L10 NiCo by PET-OMat-S (machine-learned potential) => bulk modulus 193 GPa